* Sc3CoIn3Ge2 (10-10) surface (P-62m), 6.1 Å thin film: r2SCAN mean nearest-neighbour distance 2.715 angstrom, separation of the film's two opposite outermost atomic planes 4.456 angstrom, minimum distance between any two atoms 2.678 angstrom
* Th2N2Se (11-20) surface (P-3m1), 8.0 Å thin film: HSE06 mean nearest-neighbour distance 2.415 angstrom, separation of the film's two opposite outermost atomic planes 6.296 angstrom, minimum distance between any two atoms 2.222 angstrom
* Nb2Mo3Si10 (001) surface (Fmmm), 11.4 Å thin film: r2SCAN mean nearest-neighbour distance 2.589 angstrom, separation of the film's two opposite outermost atomic planes 9.125 angstrom, minimum distance between any two atoms 2.576 angstrom
* YTlSeTe (11-20) surface (P-6m2), 8.4 Å thin film: HSE06 mean nearest-neighbour distance 2.918 angstrom, separation of the film's two opposite outermost atomic planes 7.346 angstrom, minimum distance between any two atoms 2.692 angstrom
* Au2Ag3Zn6 (C2/m), (100) surface, 12.5 Å film: r2SCAN mean nearest-neighbour distance 2.611 angstrom, separation of the film's two opposite outermost atomic planes 10.44 angstrom, minimum distance between any two atoms 2.557 angstrom
* KLiZnO2 (100) surface (C2/m), 9.3 Å thin film: HSE06 mean nearest-neighbour distance 2.072 angstrom, separation of the film's two opposite outermost atomic planes 8.622 angstrom, minimum distance between any two atoms 1.726 angstrom
* MgPb2S3 (100) surface (Immm), 7.9 Å thin film: HSE06 mean nearest-neighbour distance 2.545 angstrom, separation of the film's two opposite outermost atomic planes 6.602 angstrom, minimum distance between any two atoms 2.370 angstrom
* MoPt5Cu4 (P4/mmm), (110) surface, 3.9 Å film: r2SCAN mean nearest-neighbour distance 2.581 angstrom, separation of the film's two opposite outermost atomic planes 2.114 angstrom, minimum distance between any two atoms 2.544 angstrom